We ran r2SCAN+D4 on rhombohedral TaSe (tantalum selenide) in R-3m and found that its bulk modulus is 53 GPa.
When rhombohedral CdIn4P4S in R3m is calculated with r2SCAN+rVV10, the formation energy is -0.43 eV/atom.
When PtVO4 in Cmmm is calculated with r2SCAN+U, the largest atomic moment is 0.84 μB, the magnetisation is 0.00 T and the lead of parallel spins over the best other order is -17 meV per magnetic atom.
When Sc2SbTe in R-3m is calculated with r2SCAN+rVV10, the shear modulus is 42 GPa and the Young's modulus is 104 GPa.